Simulation summary

Ti$_{2}$GaN MAX phase was studied in anisotropic Eliashberg theory in PBEsol, where its superconducting temperature by anisotropic Eliashberg theory equals 0.0 K. Within anisotropic Eliashberg theory in PBEsol, ZrSn2 in Fddd is found to have a superconducting temperature by anisotropic Eliashberg theory of 0.0 K. Within anisotropic Eliashberg theory in PBEsol, LiRh$_{6}$SiB$_{3}$ in P-6m2 is found to have a superconducting temperature by anisotropic Eliashberg theory of 1.6 K. B2 RuAl in Pm-3m was studied in anisotropic Eliashberg theory in PBEsol, where its superconducting temperature by anisotropic Eliashberg theory equals 0.2 K. Within anisotropic Eliashberg theory in PBEsol, TiCuAl2 in P4/mmm is found to have a superconducting temperature by anisotropic Eliashberg theory of 0.0 K. Within anisotropic Eliashberg theory in PBEsol, intermetallic TaV$_{2}$Os in Fm-3m is found to have a superconducting temperature by anisotropic Eliashberg theory of 0.0 K. L12 PdCu$_{3}$ in Pm-3m was studied in anisotropic Eliashberg theory in PBEsol, where its superconducting temperature by anisotropic Eliashberg theory equals 0.0 K. Within anisotropic Eliashberg theory in PBEsol, intermetallic LaY in P6$_{3}$/mmc is found to have a superconducting temperature by anisotropic Eliashberg theory of 4.4 K. Measurements on LaY (phase not stated) find a superconducting temperature of 1.7 K. Within anisotropic Eliashberg theory in PBEsol, intermetallic SrMg$_{2}$Pt in Cmcm is found to have a superconducting temperature by anisotropic Eliashberg theory of 0.0 K. lithium palladium hydride (LiPdH) in P4/mmm was studied in anisotropic Eliashberg theory in PBEsol, where its superconducting temperature by anisotropic Eliashberg theory equals 1.4 K. intermetallic BaPtCdIn$_{2}$ in I4mm was studied in anisotropic Eliashberg theory in PBEsol, where its superconducting temperature by anisotropic Eliashberg theory equals 1.5 K. Within anisotropic Eliashberg theory in PBEsol, rubidium rhodium antimonide (RbRh$_{2}$Sb$_{2}$) in I4/mmm is found to have a superconducting temperature by anisotropic Eliashberg theory of 0.0 K. Within anisotropic Eliashberg theory in PBEsol, yttrium cobalt silicide (YCoSi$_{2}$) in Cmcm is found to have a superconducting temperature by anisotropic Eliashberg theory of 1.2 K. BaAl5 in P6/mmm was studied in anisotropic Eliashberg theory in PBEsol, where its superconducting temperature by anisotropic Eliashberg theory equals 0.9 K. Within anisotropic Eliashberg theory in PBEsol, intermetallic MoTcRh$_{2}$ in I-4m2 is found to have a superconducting temperature by anisotropic Eliashberg theory of 8.5 K. calcium rhodium antimonide (CaRh$_{6}$Sb$_{4}$) in P-6m2 was studied in anisotropic Eliashberg theory in PBEsol, where its superconducting temperature by anisotropic Eliashberg theory equals 0.0 K. Within anisotropic Eliashberg theory in PBEsol, LaBN in Cmcm is found to have a superconducting temperature by anisotropic Eliashberg theory of 5.9 K. Within anisotropic Eliashberg theory in PBEsol, Zr4RhCu in I422 is found to have a superconducting temperature by anisotropic Eliashberg theory of 7.4 K. Within anisotropic Eliashberg theory in PBEsol, intermetallic RhPdBe$_{2}$ in Fm-3m is found to have a superconducting temperature by anisotropic Eliashberg theory of 0.0 K. Within anisotropic Eliashberg theory in PBEsol, intermetallic LiIrBe$_{2}$ in Fm-3m is found to have a superconducting temperature by anisotropic Eliashberg theory of 1.0 K. Within anisotropic Eliashberg theory in PBEsol, SrRhN in P42/mmc is found to have a superconducting temperature by anisotropic Eliashberg theory of 0.0 K. Within anisotropic Eliashberg theory in PBEsol, intermetallic Ba$_{5}$Ga in P4/mmm is found to have a superconducting temperature by anisotropic Eliashberg theory of 2.7 K. Within anisotropic Eliashberg theory in PBEsol, intermetallic W$_{2}$MoTc in Fm-3m is found to have a superconducting temperature by anisotropic Eliashberg theory of 9.5 K. CaCuSi in P63/mmc was studied in anisotropic Eliashberg theory in PBEsol, where its superconducting temperature by anisotropic Eliashberg theory equals 1.2 K.